Q: What does DFT (PBE) give for a neutral Al vacancy in In2AlSb3 (I-4m2) (30-atom cell)?
A: The mean outward shift of the defect site's first shell of neighbours is -0.235 Å and the largest shift of a host atom is 0.249 Å.

Task: estimate the HSE06@PBE result for monoclinic ZnSnO₃ (100) (No. 12) (19.0 Å thick).
Answer: theoretical band gap 2.29 eV
Measurements on ZnSnO3 (phase not stated) find a band gap of 3.5 eV (1e+20 carriers per cm³).